[r2SCAN meta-GGA] Sc2ZnS (space group R-3m): V/N = 19.0 Å³ per atom
[r2SCAN meta-GGA] BaZrTe3 (space group Pnma): V/N = 34.4 Å³ per atom
[r2SCAN meta-GGA] Fe3Al2B2 (space group Cmmm): V/N = 10.0 Å³ per atom
[r2SCAN meta-GGA] CuAu-ordered Ga2AsP: V/N = 21.4 Å³ per atom
[r2SCAN meta-GGA] Zn3Al2S6 (space group Cm): V/N = 20.6 Å³ per atom
[r2SCAN meta-GGA] V2Sb24O41 (space group P222): V/N = 15.2 Å³ per atom
[r2SCAN meta-GGA] CuSn2 (space group Fm-3m): V/N = 22.1 Å³ per atom
[r2SCAN+rVV10] Mg2Ge3O8 (space group C2/m): V/N = 10.2 Å³ per atom
[r2SCAN meta-GGA] InAl3Te4 (space group P63mc): V/N = 33.8 Å³ per atom
[r2SCAN meta-GGA] Ag2BeSnS4 (space group I-4): V/N = 21.2 Å³ per atom
[r2SCAN meta-GGA] HfNiSi (space group Pnma): V/N = 14.4 Å³ per atom
[r2SCAN meta-GGA] TaIBr4 (space group Pmmn): V/N = 41.9 Å³ per atom
[r2SCAN+rVV10] AuBi2 (space group I4/mmm): V/N = 25.9 Å³ per atom
[r2SCAN meta-GGA] ScWC2 (space group R-3m): V/N = 11.1 Å³ per atom
[r2SCAN meta-GGA] Mg2GeSiAs4 (space group I-4): V/N = 24.0 Å³ per atom
[r2SCAN meta-GGA] Lu5Re2O12 (space group C2/m): V/N = 12.5 Å³ per atom